Relaxed structures from a DFT study of Al substituting for Hf at the (100) twin boundary in monoclinic HfO2

They can include metastable forms and reference structures, such as a clean host or a free molecule. Learned potentials proposed many of the starting structures, and made any amorphous part.

A periodic cell (AlHf95O192, charge -1), relaxed in r2SCAN:
288
Lattice="10.3634 5.2949 0 0 10.5898 0 0 0 30.2967" pbc="T T T"
O 1.299 1.292 0.271
O 1.27 3.941 0.271
O 6.45 3.94 0.272
O 1.299 6.587 0.271
O 6.481 6.587 0.27
O 1.27 9.235 0.272
O 6.452 9.236 0.271
O 6.479 11.882 0.273
Hf 2.791 2.644 1.144
Hf 4.955 5.293 1.145
Hf 10.137 5.289 1.146
Hf 2.794 7.939 1.147
Hf 7.974 7.938 1.143
Hf 4.957 10.586 1.148
Hf 10.139 10.584 1.146
Hf 7.968 13.232 1.152
O 3.458 4.351 2.199
O 4.294 7.003 2.196
O 9.476 7.003 2.189
O 3.453 9.652 2.194
O 8.632 9.653 2.19
O 4.284 12.295 2.199
O 9.476 12.299 2.191
O 8.63 14.946 2.194
O 1.701 2.601 2.876
O 0.86 5.242 2.881
O 6.041 5.248 2.877
O 1.707 7.893 2.877
O 6.887 7.891 2.876
O 0.86 10.541 2.879
O 6.031 10.538 2.886
O 6.873 13.184 2.883
Hf 0.204 1.701 3.937
Hf 2.365 4.333 3.946
Hf 7.532 4.341 3.94
Hf 0.206 6.993 3.934
Hf 5.392 6.989 3.946
Hf 2.364 9.645 3.942
Hf 7.539 9.636 3.938
Hf 5.356 12.286 3.955
O 3.88 2.964 4.827
O 3.839 5.619 4.799
O 9.013 5.63 4.791
O 3.911 8.27 4.796
O 9.091 8.274 4.788
O 3.827 10.915 4.818
O 9.016 10.921 4.79
O 9.084 13.567 4.781
O 1.233 3.12 5.326
O 1.328 5.773 5.314
O 6.504 5.762 5.323
O 1.239 8.42 5.311
O 6.422 8.416 5.315
O 1.31 11.067 5.317
O 6.498 11.066 5.319
O 6.403 13.71 5.315
Hf 4.926 4.39 6.205
Hf 8.003 7.038 6.208
Hf 2.796 7.063 6.193
Hf 4.958 9.705 6.198
Hf 10.135 9.707 6.192
Hf 7.973 12.352 6.184
Hf 10.121 15.005 6.185
Hf 2.728 1.742 6.302
O 9.481 6.144 7.249
O 4.293 6.155 7.233
O 3.438 8.825 7.217
O 8.628 8.81 7.212
O 9.482 11.466 7.215
O 8.604 14.105 7.203
O 3.42 3.483 7.253
O 4.292 11.445 7.253
O 0.861 4.442 7.92
O 6.021 4.397 7.931
O 6.902 7.047 7.93
O 1.705 7.098 7.92
O 0.818 9.729 7.915
O 6.057 9.693 7.938
O 6.895 12.348 7.924
O 1.596 1.727 8.038
Al 0.126 0.713 8.802
Hf 2.316 3.505 9.006
Hf 0.216 6.196 8.957
Hf 5.396 6.163 8.977
Hf 7.584 8.801 8.969
Hf 2.332 8.886 8.952
Hf 5.408 11.462 8.985
Hf 7.554 14.119 8.968
O 3.955 2.162 9.835
O 3.834 4.806 9.848
O 9.038 4.819 9.771
O 9.285 7.385 9.797
O 3.946 7.465 9.832
O 3.82 10.105 9.84
O 9.031 10.093 9.83
O 9.115 12.758 9.825
O 1.314 5.03 10.34
O 6.53 4.955 10.347
O 6.481 7.602 10.35
O 1.244 10.381 10.26
O 1.279 7.669 10.35
O 6.521 10.247 10.359
O 6.457 12.895 10.36
O 1.43 2.473 10.549
Hf 4.966 3.582 11.219
Hf 8.06 6.246 11.155
Hf 2.82 6.254 11.209
Hf 4.968 8.893 11.211
Hf 10.192 8.865 11.203
Hf 8.014 11.529 11.22
Hf 2.758 11.557 11.179
Hf 10.159 14.232 11.183
O 8.663 7.986 12.236
O 3.527 2.672 12.317
O 4.315 5.342 12.268
O 9.49 5.334 12.275
O 3.482 7.984 12.274
O 4.308 10.63 12.259
O 9.505 10.632 12.272
O 8.669 13.287 12.259
O 6.919 6.239 12.932
O 0.907 8.907 12.931
O 6.069 8.884 12.947
O 1.725 0.941 12.967
O 0.883 3.591 12.989
O 6.086 3.599 12.951
O 1.72 6.245 12.952
O 6.91 11.532 12.953
Hf 2.396 2.652 14.004
Hf 0.224 5.299 14.003
Hf 5.423 5.309 13.986
Hf 7.574 7.94 13.974
Hf 2.384 7.951 13.999
Hf 0.23 10.596 14.002
Hf 5.393 10.6 13.983
Hf 7.577 13.248 13.992
O 3.89 4.008 14.881
O 3.915 6.655 14.873
O 9.097 6.652 14.872
O 3.879 9.3 14.876
O 9.061 9.297 14.873
O 3.912 11.942 14.889
O 9.092 11.946 14.878
O 9.067 14.592 14.877
O 1.322 1.356 15.424
O 1.292 4.009 15.433
O 6.478 4.007 15.412
O 1.323 6.655 15.414
O 6.508 6.654 15.404
O 1.288 9.297 15.41
O 6.469 9.299 15.404
O 6.501 11.951 15.409
Hf 4.982 2.655 16.265
Hf 2.818 5.301 16.265
Hf 7.996 5.301 16.265
Hf 4.981 7.95 16.259
Hf 10.161 7.95 16.264
Hf 2.815 10.596 16.27
Hf 7.987 10.592 16.259
Hf 10.157 13.239 16.268
O 3.483 3.587 17.336
O 4.314 6.235 17.331
O 9.491 6.235 17.332
O 3.481 8.879 17.333
O 8.66 8.881 17.331
O 4.308 11.531 17.338
O 9.489 11.526 17.332
O 8.662 14.178 17.334
O 0.873 2.693 18.024
O 1.736 5.343 18.023
O 6.914 5.341 18.019
O 0.874 7.986 18.021
O 6.058 7.987 18.018
O 1.73 10.633 18.022
O 6.91 10.634 18.018
O 6.059 13.281 18.021
Hf 0.222 0.942 19.061
Hf 2.381 3.59 19.059
Hf 0.223 6.234 19.059
Hf 5.405 6.237 19.059
Hf 2.38 8.883 19.06
Hf 7.562 8.885 19.058
Hf 5.405 11.531 19.061
Hf 7.563 14.18 19.06
O 3.85 2.304 19.941
O 3.933 4.953 19.942
O 9.114 4.952 19.941
O 3.85 7.599 19.939
O 9.031 7.599 19.94
O 3.932 10.246 19.942
O 9.113 10.247 19.941
O 9.032 12.893 19.939
O 1.337 2.159 20.461
O 1.262 4.806 20.459
O 6.444 4.807 20.457
O 1.337 7.454 20.459
O 6.518 7.455 20.459
O 1.262 10.101 20.459
O 6.444 10.102 20.457
O 6.519 12.75 20.461
Hf 4.968 3.523 21.323
Hf 2.809 6.169 21.324
Hf 7.991 6.17 21.324
Hf 4.968 8.817 21.323
Hf 10.149 8.817 21.323
Hf 2.809 11.464 21.324
Hf 7.992 11.464 21.324
Hf 10.15 14.112 21.323
O 3.458 4.417 22.372
O 8.64 4.417 22.372
O 4.316 7.065 22.371
O 9.498 7.065 22.372
O 3.458 9.711 22.372
O 8.64 9.712 22.372
O 4.316 12.36 22.372
O 9.498 12.36 22.372
O 1.726 0.883 23.074
O 0.864 3.53 23.074
O 6.046 3.53 23.074
O 1.726 6.178 23.073
O 6.908 6.178 23.073
O 0.864 8.825 23.074
O 6.046 8.825 23.073
O 6.908 11.473 23.073
Hf 0.215 1.777 24.114
Hf 2.373 4.425 24.113
Hf 7.555 4.425 24.113
Hf 0.215 7.072 24.114
Hf 5.397 7.072 24.114
Hf 2.373 9.72 24.113
Hf 7.554 9.72 24.113
Hf 5.397 12.367 24.114
O 3.844 3.139 24.986
O 3.922 5.788 24.987
O 9.104 5.787 24.987
O 3.844 8.434 24.986
O 9.026 8.434 24.986
O 3.922 11.082 24.988
O 9.104 11.082 24.988
O 9.026 13.729 24.986
O 1.331 2.995 25.506
O 1.252 5.642 25.504
O 6.434 5.642 25.504
O 1.331 8.29 25.506
O 6.513 8.29 25.505
O 1.252 10.937 25.505
O 6.434 10.937 25.504
O 6.513 13.585 25.506
Hf 2.802 1.71 26.378
Hf 4.96 4.358 26.377
Hf 2.802 7.005 26.378
Hf 7.983 7.005 26.378
Hf 4.96 9.653 26.377
Hf 10.142 9.653 26.377
Hf 7.984 12.3 26.378
Hf 10.142 14.948 26.378
O 4.306 2.608 27.424
O 3.453 5.255 27.424
O 8.634 5.254 27.424
O 4.306 7.903 27.424
O 9.488 7.902 27.423
O 3.453 10.55 27.425
O 8.635 10.549 27.424
O 9.488 13.198 27.424
O 1.705 1.714 28.112
O 0.871 4.36 28.111
O 6.052 4.361 28.111
O 1.703 7.009 28.111
O 6.886 7.009 28.111
O 0.871 9.656 28.113
O 6.053 9.656 28.111
O 6.886 12.304 28.112
Hf 0.203 2.645 29.172
Hf 2.368 5.294 29.171
Hf 7.551 5.292 29.172
Hf 0.202 7.94 29.175
Hf 5.386 7.941 29.172
Hf 2.369 10.588 29.173
Hf 7.552 10.589 29.173
Hf 5.385 13.236 29.173
O 3.86 3.943 30.032
O 3.891 6.59 30.031
O 9.073 6.588 30.029
O 3.862 9.238 30.032
O 9.043 9.235 30.03
O 3.891 11.886 30.033
O 9.071 11.883 30.032
O 9.041 14.53 30.033

A periodic cell (AlHf95O192, charge -1), relaxed in r2SCAN:
288
Lattice="10.3634 5.2949 0 0 10.5898 0 0 0 30.2967" pbc="T T T"
O 0.001 1.296 0.778
O 5.151 3.943 0.778
O 0.001 6.591 0.778
O 5.182 6.591 0.778
O 5.151 9.238 0.778
O 10.333 9.238 0.778
O 5.183 11.886 0.778
O 10.333 14.533 0.779
O 2.56 3.942 1.317
O 2.59 6.588 1.317
O 7.772 6.588 1.317
O 2.56 9.236 1.317
O 7.742 9.237 1.317
O 2.59 11.883 1.317
O 7.772 11.883 1.317
O 7.742 14.531 1.317
Hf 4.083 2.645 2.177
Hf 1.065 5.292 2.176
Hf 6.247 5.292 2.176
Hf 4.082 7.94 2.177
Hf 9.264 7.94 2.176
Hf 1.065 10.587 2.176
Hf 6.248 10.587 2.176
Hf 9.264 13.235 2.178
O 0.4 1.711 3.232
O 4.744 4.36 3.232
O 0.4 7.007 3.234
O 5.582 7.006 3.233
O 4.745 9.654 3.233
O 9.927 9.654 3.233
O 5.583 12.302 3.233
O 9.927 14.949 3.234
O 2.998 2.599 3.919
O 2.144 5.248 3.919
O 7.327 5.247 3.92
O 2.999 7.894 3.92
O 8.18 7.894 3.918
O 2.145 10.542 3.918
O 7.328 10.542 3.92
O 8.181 13.189 3.921
Hf 1.491 1.701 4.97
Hf 3.648 4.35 4.968
Hf 1.492 6.997 4.971
Hf 6.674 6.996 4.97
Hf 3.65 9.644 4.969
Hf 8.833 9.642 4.969
Hf 6.674 12.29 4.971
Hf 8.831 14.938 4.971
O 0.017 2.984 5.833
O 5.2 2.987 5.832
O 5.12 5.634 5.835
O 10.304 5.631 5.836
O 0.017 8.279 5.84
O 5.199 8.279 5.837
O 5.124 10.927 5.833
O 10.303 10.928 5.837
O 2.529 3.129 6.352
O 2.607 5.774 6.354
O 7.789 5.772 6.354
O 2.53 8.423 6.354
O 7.712 8.419 6.352
O 2.609 11.068 6.352
O 7.791 11.068 6.357
O 7.711 13.715 6.357
Hf 1.055 4.411 7.23
Hf 6.234 4.412 7.229
Hf 4.078 7.057 7.231
Hf 9.262 7.055 7.232
Hf 1.059 9.707 7.233
Hf 6.24 9.701 7.227
Hf 4.079 12.357 7.224
Hf 9.261 12.353 7.232
O 0.409 0.865 8.266
O 4.729 3.512 8.265
O 0.403 6.163 8.268
O 5.581 6.158 8.271
O 4.736 8.801 8.272
O 9.911 8.802 8.263
O 5.585 11.45 8.264
O 9.911 14.104 8.271
O 2.99 1.76 8.947
O 2.143 4.41 8.964
O 7.312 4.399 8.966
O 2.986 7.049 8.962
O 8.171 7.038 8.964
O 2.147 9.697 8.969
O 7.326 9.692 8.96
O 8.177 12.344 8.976
Hf 1.494 0.865 10.016
Hf 3.644 3.505 10.02
Hf 1.478 6.144 10.023
Hf 6.655 6.152 10.028
Hf 3.652 8.79 10.017
Hf 8.835 8.784 10.019
Hf 6.657 11.438 10.006
Hf 8.822 14.107 10.012
O 10.283 10.094 10.844
O 0.011 2.122 10.882
O 5.113 4.779 10.901
O 5.163 7.404 10.913
O 5.124 10.065 10.89
O 5.209 12.728 10.872
O 10.354 12.747 10.932
O 10.312 15.368 10.882
O 2.552 2.267 11.368
O 2.59 4.943 11.398
O 7.785 4.94 11.383
O 2.52 7.583 11.386
O 7.695 7.581 11.392
O 2.606 10.223 11.405
O 7.768 10.213 11.388
O 7.727 12.88 11.41
Hf 9.213 11.468 12.203
Hf 6.235 3.569 12.287
Hf 4.037 6.209 12.339
Hf 9.253 6.215 12.289
Hf 6.223 8.84 12.311
Hf 1.103 8.896 12.267
Hf 4.097 11.516 12.307
Hf 1.104 3.533 12.361
O 0.262 5.182 13.294
O 9.96 7.883 13.344
O 5.565 10.562 13.341
O 4.841 2.604 13.351
O 5.507 5.26 13.368
O 4.76 7.9 13.362
O 0.31 10.505 13.354
O 10.31 12.953 13.52
O 2.289 3.514 13.896
O 7.483 14.229 13.944
O 8.103 6.266 13.977
O 2.728 6.378 13.991
O 2.236 8.949 13.994
O 7.392 8.916 13.993
O 2.97 11.526 13.993
O 8.136 11.594 13.967
Al 1.008 6.29 14.383
Hf 3.618 2.703 15.078
Hf 6.689 5.304 15.083
Hf 3.657 7.967 15.134
Hf 8.859 7.952 15.091
Hf 1.507 10.6 15.076
Hf 6.694 10.6 15.075
Hf 8.827 13.248 15.107
O 0.013 1.315 15.914
O 5.187 3.995 15.921
O 0.094 6.636 15.885
O 5.219 6.644 15.88
O 5.146 9.302 15.932
O 5.217 11.938 15.944
O 10.342 14.56 15.941
O 10.253 9.203 15.991
O 2.599 1.338 16.451
O 7.75 4.002 16.459
O 7.799 6.651 16.475
O 2.55 9.349 16.472
O 7.703 9.318 16.48
O 7.848 11.964 16.456
O 2.653 3.893 16.577
O 2.744 6.809 16.613
Hf 1.106 2.695 17.275
Hf 4.014 5.285 17.27
Hf 9.306 5.299 17.337
Hf 6.24 7.933 17.33
Hf 9.35 10.537 17.302
Hf 4.101 10.614 17.325
Hf 6.242 13.251 17.34
Hf 1.118 7.937 17.355
O 0.416 0.948 18.382
O 4.797 3.591 18.416
O 5.581 6.227 18.367
O 0.414 6.254 18.388
O 4.758 8.891 18.39
O 10.003 8.905 18.447
O 5.601 11.532 18.394
O 9.957 14.186 18.4
O 2.157 2.695 19.093
O 3.015 5.344 19.089
O 8.195 5.334 19.073
O 2.138 8.016 19.125
O 7.344 7.978 19.066
O 3.028 10.648 19.083
O 8.201 10.614 19.061
O 7.362 13.269 19.073
Hf 1.509 0.956 20.101
Hf 3.665 3.59 20.104
Hf 1.513 6.233 20.126
Hf 6.676 6.229 20.089
Hf 3.672 8.893 20.123
Hf 8.847 8.885 20.11
Hf 6.714 11.523 20.106
Hf 8.852 14.179 20.116
O 0.041 4.956 21.006
O 5.221 4.953 21.003
O 5.134 7.598 20.992
O 10.314 7.598 21.005
O 0.039 10.249 20.996
O 5.23 10.245 20.995
O 5.14 12.891 20.996
O 10.317 12.894 21.004
O 2.624 2.162 21.527
O 2.551 4.809 21.525
O 7.732 4.803 21.511
O 7.796 7.449 21.509
O 2.625 7.454 21.531
O 2.554 10.106 21.518
O 7.738 10.101 21.518
O 7.807 12.746 21.518
Hf 1.075 3.521 22.371
Hf 6.254 3.521 22.367
Hf 4.099 6.168 22.373
Hf 9.275 6.171 22.365
Hf 1.076 8.822 22.369
Hf 6.259 8.814 22.368
Hf 4.101 11.468 22.367
Hf 9.283 11.466 22.377
O 0.42 1.767 23.428
O 4.748 4.414 23.428
O 0.425 7.066 23.428
O 5.605 7.065 23.425
O 4.748 9.709 23.422
O 9.93 9.711 23.43
O 5.606 12.358 23.427
O 9.927 15.006 23.423
O 2.147 3.535 24.132
O 3.022 6.183 24.133
O 8.2 6.181 24.127
O 2.147 8.832 24.131
O 7.332 8.828 24.128
O 3.024 11.48 24.129
O 8.203 11.477 24.132
O 7.331 14.123 24.128
Hf 1.506 1.777 25.157
Hf 3.661 4.425 25.159
Hf 1.506 7.074 25.159
Hf 6.687 7.073 25.158
Hf 3.663 9.722 25.154
Hf 8.844 9.72 25.159
Hf 6.687 12.369 25.159
Hf 8.843 15.016 25.155
O 0.033 0.491 26.038
O 5.131 3.139 26.038
O 0.034 5.787 26.039
O 5.215 5.787 26.039
O 5.132 8.434 26.036
O 10.313 8.433 26.039
O 5.215 11.082 26.038
O 10.313 13.729 26.037
O 2.619 2.997 26.561
O 2.544 5.644 26.56
O 7.726 5.644 26.557
O 2.62 8.293 26.559
O 7.801 8.292 26.559
O 2.544 10.939 26.557
O 7.726 10.939 26.559
O 7.801 13.588 26.559
Hf 1.069 4.359 27.416
Hf 6.251 4.359 27.416
Hf 4.092 7.006 27.416
Hf 9.274 7.006 27.416
Hf 1.069 9.654 27.415
Hf 6.25 9.654 27.416
Hf 4.092 12.301 27.416
Hf 9.274 12.301 27.416
O 0.415 2.607 28.471
O 4.743 5.254 28.471
O 9.925 5.254 28.471
O 0.416 7.902 28.47
O 5.597 7.902 28.47
O 4.742 10.548 28.471
O 9.925 10.549 28.471
O 5.597 13.197 28.471
O 3.001 1.72 29.161
O 2.155 4.367 29.161
O 7.337 4.367 29.161
O 3.001 7.015 29.161
O 8.182 7.015 29.16
O 2.155 9.662 29.16
O 7.337 9.662 29.161
O 8.183 12.31 29.161
Hf 1.495 2.647 30.209
Hf 3.66 5.295 30.208
Hf 8.841 5.295 30.208
Hf 1.495 7.943 30.208
Hf 6.676 7.942 30.209
Hf 3.659 10.59 30.208
Hf 8.841 10.59 30.208
Hf 6.676 13.237 30.209

A periodic cell (AlHf95O192, charge -1), relaxed in r2SCAN:
288
Lattice="10.3634 5.2949 0 0 10.5898 0 0 0 30.2967" pbc="T T T"
Hf 4.182 2.675 0.18
Hf 1.164 5.325 0.184
Hf 6.347 5.323 0.185
Hf 4.181 7.97 0.188
Hf 9.365 7.971 0.181
Hf 1.164 10.618 0.186
Hf 6.346 10.617 0.184
Hf 9.363 13.267 0.184
O 0.504 1.743 1.228
O 4.838 4.396 1.219
O 0.503 7.041 1.229
O 5.691 7.042 1.224
O 4.839 9.69 1.224
O 10.027 9.686 1.226
O 5.692 12.338 1.219
O 10.027 14.982 1.232
O 3.098 2.632 1.909
O 2.247 5.283 1.913
O 7.434 5.277 1.914
O 3.097 7.927 1.92
O 8.284 7.929 1.911
O 2.252 10.575 1.914
O 7.436 10.573 1.911
O 8.284 13.225 1.917
Hf 1.599 1.733 2.977
Hf 3.752 4.384 2.97
Hf 1.587 7.033 2.983
Hf 6.786 7.031 2.974
Hf 3.756 9.678 2.98
Hf 8.944 9.677 2.978
Hf 6.78 12.325 2.97
Hf 8.94 14.97 2.985
O 0.058 0.365 3.847
O 0.122 3.013 3.83
O 5.309 3.024 3.803
O 0.051 5.664 3.836
O 5.231 5.668 3.821
O 0.117 8.313 3.847
O 5.309 8.313 3.813
O 5.236 10.964 3.817
O 2.632 3.162 4.336
O 2.719 5.811 4.343
O 7.907 5.809 4.346
O 7.825 8.455 4.346
O 2.721 11.102 4.349
O 7.905 11.106 4.343
O 2.633 8.459 4.357
O 7.815 13.749 4.355
Hf 1.176 4.445 5.245
Hf 6.332 4.442 5.228
Hf 4.197 7.09 5.215
Hf 9.383 7.089 5.239
Hf 6.363 9.751 5.232
Hf 4.201 12.396 5.222
Hf 1.17 9.749 5.261
Hf 9.359 12.386 5.255
O 4.811 3.57 6.222
O 4.838 8.845 6.228
O 5.709 11.497 6.247
O 0.53 0.91 6.286
O 0.516 6.199 6.268
O 5.704 6.202 6.254
O 10.03 8.837 6.269
O 10.022 14.139 6.282
O 3.115 1.783 6.933
O 7.456 9.737 6.939
O 7.426 4.435 6.958
O 2.268 4.456 6.956
O 3.116 7.095 6.951
O 8.277 7.084 6.956
O 2.264 9.751 6.997
O 8.272 12.38 6.986
Hf 1.649 0.934 8.047
Hf 1.628 6.183 8
Hf 6.778 6.173 8.014
Hf 8.92 8.835 8.004
Hf 3.796 8.851 7.989
Hf 8.913 14.114 8.018
Hf 3.782 3.489 8.056
Hf 6.698 11.495 8.067
O 5.403 12.912 8.738
O 5.331 10.005 8.78
O 0.059 2.14 8.883
O 0.043 4.818 8.874
O 5.216 4.86 8.9
O 5.287 7.438 8.88
O 0.126 7.46 8.895
O 0.087 10.086 8.903
O 2.52 2.407 9.29
O 2.7 4.997 9.41
O 7.916 4.969 9.378
O 2.644 7.64 9.38
O 7.802 7.603 9.389
O 2.779 10.273 9.443
O 7.891 10.255 9.42
O 7.859 12.903 9.443
Hf 1.155 3.601 10.245
Hf 1.146 8.879 10.236
Hf 6.331 8.88 10.214
Hf 6.296 3.556 10.251
Hf 4.186 6.247 10.262
Hf 9.371 6.233 10.271
Hf 9.361 11.535 10.254
Al 3.702 10.581 10.943
O 5.643 5.338 11.347
O 4.907 7.921 11.341
O 10.066 7.951 11.346
O 4.968 2.752 11.427
O 0.419 5.306 11.357
O 5.415 10.497 11.368
O 0.454 10.566 11.368
O 10.155 13.226 11.394
O 2.639 9.225 11.813
O 2.305 3.709 11.966
O 8.221 6.315 11.986
O 2.958 6.389 11.967
O 7.46 8.974 11.966
O 8.173 11.607 11.964
O 2.922 11.7 12.011
O 7.534 14.271 11.972
Hf 3.789 2.71 12.967
Hf 1.565 5.32 13.048
Hf 6.774 5.309 13.033
Hf 8.908 7.987 13.033
Hf 6.71 10.619 13.006
Hf 8.912 13.257 13.049
Hf 3.779 7.937 13.073
Hf 1.534 10.659 13.127
O 0.066 1.382 13.937
O 0.049 4.019 13.931
O 0.067 6.661 13.949
O 5.26 6.676 13.931
O 0.062 9.312 13.933
O 5.233 9.313 13.949
O 5.236 11.957 13.937
O 5.264 4.04 13.964
O 2.617 9.291 14.403
O 7.802 9.333 14.444
O 7.837 11.964 14.448
O 2.654 1.357 14.496
O 2.64 4.033 14.461
O 7.836 4.015 14.471
O 2.681 6.668 14.47
O 7.855 6.678 14.463
Hf 1.161 2.682 15.319
Hf 4.167 5.308 15.328
Hf 9.332 5.321 15.332
Hf 1.136 7.949 15.331
Hf 6.333 7.97 15.325
Hf 4.159 10.619 15.324
Hf 9.332 10.608 15.311
Hf 6.324 13.257 15.317
O 0.478 0.956 16.385
O 4.826 3.596 16.397
O 0.475 6.243 16.392
O 5.667 6.25 16.386
O 4.817 8.891 16.384
O 10.004 8.896 16.381
O 5.653 11.542 16.387
O 10.007 14.191 16.387
O 2.219 2.719 17.081
O 3.086 5.359 17.081
O 8.264 5.361 17.078
O 2.223 8.004 17.072
O 7.405 8.012 17.076
O 3.073 10.646 17.069
O 8.26 10.654 17.069
O 7.406 13.3 17.072
Hf 1.572 0.962 18.112
Hf 3.733 3.607 18.121
Hf 1.576 6.252 18.117
Hf 6.754 6.258 18.118
Hf 3.732 8.902 18.115
Hf 8.918 8.905 18.112
Hf 6.757 11.551 18.113
Hf 8.913 14.195 18.117
O 0.024 2.323 18.991
O 0.105 4.969 18.989
O 5.287 4.971 18.992
O 0.024 7.618 18.991
O 5.206 7.618 18.99
O 0.104 10.265 18.988
O 5.286 10.264 18.987
O 5.207 12.912 18.993
O 2.695 2.179 19.51
O 2.617 4.829 19.516
O 7.799 4.828 19.51
O 2.695 7.476 19.509
O 7.877 7.476 19.509
O 2.617 10.124 19.51
O 7.799 10.125 19.508
O 7.877 12.77 19.509
Hf 1.145 3.542 20.376
Hf 6.327 3.542 20.377
Hf 4.17 6.191 20.376
Hf 9.351 6.191 20.374
Hf 1.145 8.838 20.375
Hf 6.328 8.838 20.374
Hf 4.17 11.485 20.374
Hf 9.352 11.485 20.375
O 0.5 1.788 21.419
O 4.818 4.437 21.419
O 0.501 7.083 21.418
O 5.683 7.084 21.418
O 4.818 9.731 21.417
O 9.999 9.732 21.418
O 5.682 12.378 21.42
O 9.999 15.026 21.418
O 2.228 3.556 22.122
O 3.093 6.203 22.122
O 8.274 6.202 22.121
O 2.228 8.851 22.121
O 7.41 8.851 22.12
O 3.093 11.497 22.121
O 8.274 11.498 22.121
O 7.41 14.145 22.121
Hf 1.584 1.801 23.163
Hf 3.74 4.448 23.165
Hf 1.583 7.097 23.163
Hf 6.765 7.097 23.162
Hf 3.74 9.743 23.163
Hf 8.922 9.743 23.164
Hf 6.765 12.391 23.163
Hf 8.922 15.039 23.164
O 0.111 0.515 24.029
O 0.033 3.164 24.03
O 5.215 3.164 24.03
O 0.111 5.81 24.028
O 5.293 5.81 24.028
O 0.034 8.459 24.03
O 5.215 8.459 24.03
O 5.293 11.105 24.028
O 2.704 3.021 24.549
O 2.704 8.316 24.549
O 7.886 8.316 24.548
O 7.886 13.611 24.549
O 2.623 5.669 24.551
O 7.805 5.669 24.55
O 2.624 10.964 24.55
O 7.805 10.964 24.55
Hf 1.153 4.384 25.423
Hf 6.335 4.383 25.423
Hf 4.178 7.031 25.422
Hf 9.36 7.032 25.422
Hf 1.153 9.678 25.423
Hf 6.335 9.678 25.423
Hf 4.178 12.326 25.422
Hf 9.36 12.327 25.422
O 0.505 2.632 26.464
O 4.829 5.28 26.464
O 10.011 5.281 26.464
O 0.505 7.927 26.465
O 5.687 7.926 26.464
O 4.828 10.574 26.463
O 10.011 10.575 26.464
O 5.688 13.221 26.463
O 3.086 1.743 27.152
O 2.251 4.391 27.151
O 7.433 4.391 27.152
O 3.086 7.038 27.152
O 8.267 7.038 27.152
O 2.25 9.686 27.152
O 7.432 9.686 27.152
O 8.268 12.333 27.152
Hf 1.587 2.676 28.214
Hf 3.753 5.323 28.216
Hf 8.934 5.323 28.215
Hf 1.587 7.971 28.215
Hf 6.768 7.97 28.215
Hf 3.752 10.616 28.216
Hf 8.934 10.618 28.215
Hf 6.769 13.265 28.214
O 0.096 1.324 29.068
O 0.065 3.973 29.066
O 5.247 3.97 29.064
O 0.095 6.62 29.068
O 5.277 6.617 29.067
O 0.065 9.268 29.07
O 5.246 9.265 29.067
O 5.277 11.911 29.064
O 2.656 3.972 29.605
O 2.687 6.621 29.607
O 7.869 6.62 29.605
O 2.656 9.266 29.607
O 7.839 9.266 29.605
O 2.687 11.915 29.606
O 7.869 11.915 29.606
O 7.838 14.562 29.606
